Calculated properties

formula & space group & functional & compression modulus [GPa] \\
\hline
GaIr₂LaSi & P4/nmm, #129 & DFT (r2SCAN) & 163 \\
AlZnAg₆ & P6̄m2, #187 & DFT (r2SCAN) & 107 \\
CdAg₂GeTe₃Se & P1, #1 & r²SCAN+rVV10 & 42 \\
Pt₂ErSi & Pnma, #62 & DFT (r2SCAN) & 165 \\
La3HfO & Pm-3m & r²SCAN+rVV10 & 69 \\
MoZnSr₂O₆ & P2₁/c, #14 & DFT (r2SCAN) & 149 \\
YSb₃Se₆ & R3m, #160 & DFT (r2SCAN) & 25 \\
MnCaI₄ & C2/m, #12 & r²SCAN+rVV10 & 16 \\
Pd₂KSe₃ & P3̄m1, #164 & DFT (r2SCAN) & 26 \\
ordered GeTe₀.₈₇₅Se₀.₁₂₅ & R3m, #160 & r²SCAN+rVV10 & 37 \\
potassium trifluoroferrate(II) & Cmmm, #65 & r²SCAN+U & 78 \\
In₂Ba₃O₆ & I4/mmm, #139 & r²SCAN+rVV10 & 104 \\